Calculated properties

Crystal & System & Functional & Remark & Log10 of the backward rate constant in s⁻¹ (300 °C, per site at unit coverages) \\
\hline
RuOF* dissociation to RuO* + F* on B/Ru(0001) with 23.6 B atoms/nm² & 1.02 nm² surface supercell & harmonic transition-state theory on r²SCAN+rVV10//rev-vdW-DF2 & the same calculation in rev-vdW-DF2 missed its lab check on clean surfaces' barriers; the surface itself rearranges; the layer rearranges into a lower form than its reference; the layer has a lower arrangement that the search missed; the search may have missed a lower arrangement of the layer; only an estimate, as no saddle converged & 4.1 \\
the reaction H2O* + O* → 2 OH* on Mo(111) & - & harmonic transition-state theory on r²SCAN+rVV10//rev-vdW-DF2 & the same calculation in rev-vdW-DF2 missed its lab check on barriers & 8.7 \\
reaction MoO2Br2* + Si* → MoO2Br* + SiBr* on Si-terminated tetragonal MoSi2(112) & - & harmonic transition-state theory on rev-vdW-DF2 & this method missed its lab check on barriers; the surface itself rearranges & -1.0 \\